crystal & method & remark & result \\
\hline
elementary step CH2C(C)CH2* + O* → CH2C(C)CH* + OH* on Ru(0001) & harmonic transition-state theory on rev-vdW-DF2 & this method missed its lab check on barriers & log10 of the forward rate constant in s⁻¹ (200 °C, per site at unit coverages) -3.6; log10 of the forward rate constant in s⁻¹ (300 °C, per site at unit coverages) -0.6; log10 of the forward rate constant in s⁻¹ (400 °C, per site at unit coverages) 1.4; log10 of the backward rate constant in s⁻¹ (300 °C, per site at unit coverages) 5.8 \\
bond scission of adsorbed CH3CN that gives CH2CN* and H* on molybdenum (110) & harmonic transition-state theory on rev-vdW-DF2 & this method missed its lab check on barriers & log10 of the forward rate constant in s⁻¹ (200 °C) 4.6; log10 of the forward rate constant in s⁻¹ (300 °C) 6.1; log10 of the forward rate constant in s⁻¹ (400 °C) 7.1; log10 of the backward rate constant in s⁻¹ (300 °C, per site at unit coverages) 7.3; log10 of the reaction probability per collision from the gas (300 °C) 0.0 \\